Within r2SCAN meta-GGA, Cr3Si-type Ti3Hg is found to have a density of 8.231 g/cm³, a mean distance to the nearest neighbour of 2.666 Å, a lattice constant a of 5.179 Å and a mean distance from the Hg site to its 12 nearest neighbours of 2.895 Å. In the lab, it shows a = 5.188 Å (Cr3Si type).
Within DFT (PBE), ScTe in P63/mmc (started as P63/mmc) (remark: doubtful: it includes the strain energy of another functional's geometry) is found to have an energy relative to the NiAs type structure of 12.87 meV/atom.